Simulation summary

| compound | space group | method | result |
|---|---|---|---|
| OPRuY | P4/nmm, no. 129 | r2SCAN meta-GGA | nearest neighbours (Y–O) 2.25 Å; nearest neighbours (Ru–P) 2.31 Å |
| Mg3RhCu | Cmcm | r2SCAN meta-GGA | nearest neighbours (Mg–Rh) 2.65 Å; nearest neighbours (Mg–Cu) 2.67 Å |